DFT results

AuPd4 in R-3m by PBEsol → formation energy from the elements 0.0 eV atom⁻¹
PbNiO3 in Pm-3m by r2SCAN+rVV10 (remark: doubtful: it includes the strain energy of another functional's geometry) → formation energy from the elements -1.0 eV atom⁻¹
CdHgMgTe<sub>3</sub> in #107, external pressure of 1 GPa by PBEsol → unit cell dimension a 4.171 Å, unit cell dimension c 18.09 Å, density 7.598 g/cc, nearest-neighbor distance averaged over all atoms 2.942 Å, average distance from the Mg site to its 6 nearest neighbors 2.952 Å
HfPd<sub>4</sub>Al<sub>3</sub> in #166, under biaxial strain of -3% in the (0001) plane by r²SCAN → strain perpendicular to the (0001) plane 5.030 %
Fe<sub>6</sub>PtNi in #139 by PBEsol → unit cell dimension a 5.087 Å, unit cell dimension c 7.269 Å, density 10.39 g/cc, nearest-neighbor distance averaged over all atoms 2.544 Å
Sn<sub>3</sub>GeTe<sub>4</sub> in #69 by r²SCAN → average volume per atom 31 Å³ per atom
ZrSe<sub>2</sub> in #166 by r2SCAN+D3(BJ) → density 5.261 g/cc, nearest-neighbor distance averaged over all atoms 2.690 Å, unit cell dimension a 3.789 Å, unit cell dimension c 18.98 Å, average distance from the Se site to its 3 nearest neighbors 2.690 Å [experimental value: ZrSe2 (P-3m1): density 5.47 g/cm³]
InSiS<sub>3</sub> in #162, ε_[1-100] = +1%, uniaxial by rev-vdW-DF2 → computed lowest direct band-gap energy E<sub>dir</sub> 1.759 eV
Y2Zn2Pb in P4/mbm by vdW-DF-cx (remark: doubtful) → mean density of states in a window of roughly ±0.2 eV centred on E<sub>F</sub> 0.496 states/eV per atom
Cr<sub>2</sub>In<sub>2</sub>C in #194, lattice fixed to that of Mo<sub>2</sub>In<sub>2</sub>C by r²SCAN → mean density of states in a window of roughly ±0.2 eV centred on E<sub>F</sub> 0.534 states/eV per atom, DOS spin polarization near E<sub>F</sub> 46.72 %, maximum spin magnetic moment on a single atom 1.696 Bohr magnetons
Cr2Mn3Al in P4/mmm, at 2.5 GPa by PET-OMat-S (machine-learned potential) → average volume per atom 11 Å³ per atom
Ta<sub>3</sub>PbC in #63 by r²SCAN → average volume per atom 17 Å³ per atom